First-principles data

crystal & system & functional & remark & result \\
\hline
CF2C(O)CC(CF3)O(ads) → CF3C(O)CC(CF)O(ads) + F(ads) on the Cu(111) surface & - & RPBE//rev-vdW-DF2 & - & activation energy from the adsorbed reactant 0.92 eV \\
loss of one O atom from adsorbed MoO2Br2 to the Mo(110) surface, leaving MoOBr2* and O*, at an oxygen precoverage of 6.2 atoms per nm² & lateral cell area: 1.12 nm² & RPBE//rev-vdW-DF2 & the layer rearranges into a higher form than its reference, and a lower one may exist; it may split as it lands & activation energy from the adsorbed reactant 0.45 eV \\
reaction cyclo[CH2CH2CH2CH2CH2CH2]* → cyclo[CH2CH2CH2CH2CH2CH]* + H* on Al-terminated Al3Ti(110) & - & rev-vdW-DF2 & this method missed its lab check & activation energy from the adsorbed reactant 1.65 eV; transition-state energy relative to the gas-phase reactant 1.24 eV \\
reaction Rh(acac)2* → Rh(acac)* + acac* on Si-terminated MnP-type RhSi(011) (axes b < a < c) & acac: acetylacetonate & rev-vdW-DF2 & this method missed its lab check & activation energy from the adsorbed reactant 0.46 eV \\
dissociation of adsorbed CCN into adsorbed C2 and an adsorbed N atom on Si-terminated IrSi(011) (axes b < a < c) & - & optB88-vdW//rev-vdW-DF2 & the same calculation in rev-vdW-DF2 missed its lab check; a much lower path may exist & activation energy from the adsorbed reactant 2.72 eV \\
elementary step SiH2CH3* + * → SiHCH3* + H* on Mo3Si(110) with Si termination & - & optB88-vdW//rev-vdW-DF2 & the same calculation in rev-vdW-DF2 missed its lab check; the top lies below the separated reactants or products & activation energy from the adsorbed reactant 0.10 eV \\
reaction ScCp2Cl* → ScCp2* + Cl* on Al/Sc-terminated Al3Sc(111) & - & RPBE//rev-vdW-DF2 & - & activation energy from the adsorbed reactant 0.49 eV; transition-state energy relative to the gas-phase reactant 0.32 eV \\
reaction Zn(Me-amd)* → Zn* + Me-amd* on Ru(0001) & Me-amd: N,N'-dimethylacetamidinate & rev-vdW-DF2 & this method missed its lab check & activation energy from the adsorbed reactant 0.01 eV \\
NH* → H* + N* on NH-precovered Rh(111) (7.9 NH/nm²) & lateral cell area: 1.01 nm² & rev-vdW-DF2 & this method missed its lab check on clean surfaces' barriers; the layer rearranges into a higher form than its reference, and a lower one may exist & activation energy from the adsorbed reactant 1.14 eV; transition-state energy relative to the separately adsorbed products 0.86 eV; transition-state energy relative to that on the clean surface, both referenced to the gas phase 1.41 eV \\
cyclo[C(CH2CH3)(SiH3)CHCHCHCH]* → EtCp* + SiH3* on Ni/Si-terminated NiSi(111) & - & r2SCAN+rVV10//rev-vdW-DF2 & the same calculation in rev-vdW-DF2 missed its lab check; a much lower path may exist; only an estimate, as no saddle converged & activation energy from the adsorbed reactant 1.73 eV; transition-state energy relative to the gas-phase reactant -0.34 eV \\
the reaction AlH3(N(CH3)3)* → AlH3* + N(CH3)3* on Al-terminated θ-CuAl2(001) & - & RPBE//rev-vdW-DF2 & - & activation energy from the adsorbed reactant 0.73 eV; transition-state energy relative to the gas-phase reactant -0.31 eV \\
CH3CH2CHC(ads) → CH3CHCHC(ads) + H(ads) on IrAl(110) with mixed Al/Ir termination & - & RPBE//rev-vdW-DF2 & - & activation energy from the adsorbed reactant 0.78 eV \\
decomposition of adsorbed SiCl3F to adsorbed SiCl2F and adsorbed Cl on the silicon-terminated (10-11) face of hexagonal MoSi2 & - & optB88-vdW//rev-vdW-DF2 & the same calculation in rev-vdW-DF2 missed its lab check & activation energy from the adsorbed reactant 0.87 eV; transition-state energy relative to the gas-phase reactant 0.35 eV \\
elementary step CHNH2* + * → CNH2* + H* on TaSi2(10-12) with Si termination & - & rev-vdW-DF2 & this method missed its lab check; the surface itself rearranges & activation energy from the adsorbed reactant 0.88 eV \\
CH2CHC(ads) → CHCHC(ads) + H(ads) on the Ir(111) surface & - & r2SCAN+rVV10//rev-vdW-DF2 & the same calculation in rev-vdW-DF2 missed its lab check & activation energy from the adsorbed reactant 0.63 eV \\
the reaction Al(CH3CH(CH2)CH3)3Cl* → Al(CH3CH(CH2)CH3)2Cl* + CH3CH(CH2)CH3* on Al-terminated RuAl(100) & - & r2SCAN+rVV10//rev-vdW-DF2 & the same calculation in rev-vdW-DF2 missed its lab check; only an estimate, as no saddle converged & activation energy from the adsorbed reactant 0.91 eV \\
CH3CH(ads) → CH3C(ads) + H(ads) on RhAl(110) with mixed Al/Rh termination & - & RPBE//rev-vdW-DF2 & - & activation energy from the adsorbed reactant 0.65 eV \\
CH3CHNCH3(ads) → CH3CNCH3(ads) + H(ads) on NiAl(110) with mixed Al/Ni termination & - & rev-vdW-DF2 & this method missed its lab check & activation energy from the adsorbed reactant 0.47 eV; transition-state energy relative to the gas-phase reactant -0.50 eV \\
the reaction COH* → CO* + H* on Al-terminated γ-TiAl(110) & - & RPBE//rev-vdW-DF2 & - & activation energy from the adsorbed reactant 0.81 eV \\
CH3N(CH)CH2CN(CH3)CH3(ads) → CH3N(C)CH2CN(CH3)CH3(ads) + H(ads) on the Ni(111) surface & - & rev-vdW-DF2 & this method missed its lab check & activation energy from the adsorbed reactant 0.30 eV \\
elementary step CH2CH* + * → C2H2* + H* on NiSi2(111) with Si termination & - & r2SCAN+rVV10//rev-vdW-DF2 & the same calculation in rev-vdW-DF2 missed its lab check & activation energy from the adsorbed reactant 1.49 eV \\
CH3N(CH)CCH* dissociation into CH3NCCH* and CH* on the Al/Co-terminated CoAl(110) surface & - & r2SCAN+rVV10//rev-vdW-DF2 & the same calculation in rev-vdW-DF2 missed its lab check; the slab's lower magnetic state isn't used & activation energy from the adsorbed reactant 0.62 eV \\
conversion of cyclo[C(CH2)CHCHCHCH]* to cyclo[C(CH)CHCHCHCH]* + H* over PtSi(011) (Si-terminated, axes chosen so that b < a < c) & - & optB88-vdW//rev-vdW-DF2 & the same calculation in rev-vdW-DF2 missed its lab check & activation energy from the adsorbed reactant 2.03 eV; transition-state energy relative to the gas-phase reactant -0.74 eV \\
elementary step Al(CH3)2F* + * → Al(CH3)2* + F* on Al3Ta(110) with Al termination & - & r2SCAN+rVV10//rev-vdW-DF2 & the same calculation in rev-vdW-DF2 missed its lab check; the top lies below the separated reactants or products & activation energy from the adsorbed reactant 0.74 eV; transition-state energy relative to the gas-phase reactant -1.09 eV \\
the reaction SiH3SiH2SiH2* → SiH3SiH2* + SiH2* on Si-terminated TiSi(210) (axes b < c < a) & - & RPBE//rev-vdW-DF2 & an adsorbate has partly split & activation energy from the adsorbed reactant 0.78 eV \\
dissociation of adsorbed H2O into adsorbed OH and adsorbed H on the Si-terminated (021) surface of C49-TiSi2 (indexed with a < c < b) & - & RPBE//rev-vdW-DF2 & the surface itself rearranges & activation energy from the adsorbed reactant 0.40 eV; transition-state energy relative to the gas-phase reactant 0.40 eV \\
reaction (Cp)* → cyclo[CCHCHCHCH]* + H* on N-terminated ε-TaN(10-11) & - & rev-vdW-DF2 & this method missed its lab check & activation energy from the adsorbed reactant 0.79 eV \\
elementary step SiI2* + * → SiI* + I* on CoSi2(111) with Si termination & - & r2SCAN+rVV10//rev-vdW-DF2 & the same calculation in rev-vdW-DF2 missed its lab check & activation energy from the adsorbed reactant 0.15 eV; transition-state energy relative to the gas-phase reactant -2.76 eV \\
Cl loss from adsorbed MoOCl3 to give MoOCl2* and Cl* on β-Mo2N(001) with Mo/N termination & - & optB88-vdW//rev-vdW-DF2 & the same calculation in rev-vdW-DF2 missed its lab check; it probably has a faster way to split & activation energy from the adsorbed reactant 0.39 eV; transition-state energy relative to the gas-phase reactant -5.26 eV \\
the reaction Co(CH2CHCH2)(CO)3* → Co(CH2CHCH2)(CO)2* + CO* on Co/Si-terminated CoSi(100) precovered with 3.8 CO per nm² & 1.56 nm² cell & r2SCAN+rVV10//rev-vdW-DF2 & the same calculation in rev-vdW-DF2 missed its lab check on clean surfaces' barriers; the barrier may be too high, as the path starts above the reactants' lowest state; an earlier saddle may be higher; the slab's lower magnetic state isn't used & activation energy from the adsorbed reactant 0.67 eV; transition-state energy relative to the gas-phase reactant -1.88 eV \\